formula; case; method; remark; result
amorphous Al2O3 with 7.2 F per nm²; etch step HBr(g) → Br (on 1 Al) + H (on 1 O), with the surface's O-Al and O-Al parted (HBr splitting its H-Br bond, starting over Al and O), 1.11 nm² cell; transition-state theory on r2SCAN+rVV10; "not checked against measurements; a lower path may exist; a surface atom is also pulled from its site; one patch of a glass that a learned potential made; the surface is metastable, as it has a lower form"; "log10 of the rate of crossing the barrier in s⁻¹ (from the gas at 1 Torr, per free site, 600 °C) 4.3; log10 of the rate constant of crossing the barrier in s⁻¹ (from the adsorbed state, 25 °C) 7.1; log10 of the rate constant of crossing the barrier in s⁻¹ (from the adsorbed state, 250 °C) 9.6; log10 of the rate constant of crossing the barrier in s⁻¹ (from the adsorbed state, 600 °C) 11.0"
Ge(111), with one H on each top Ge atom; etch step (*Ge)SiF3 + HF(g) → *GeH + SiF4(g) (HF breaking the last Si-Ge back bond), 1.25 nm² cell; transition-state theory on RPBE//r2SCAN+rVV10; r2SCAN+rVV10 missed its lab check on barriers; "log10 of the rate of crossing the barrier in s⁻¹ (from the gas at 1 Torr, per free site, 25 °C) -22.7; log10 of the rate of crossing the barrier in s⁻¹ (from the gas at 1 Torr, per free site, 250 °C) -11.9; log10 of the rate of crossing the barrier in s⁻¹ (from the gas at 1 Torr, per free site, 600 °C) -6.1"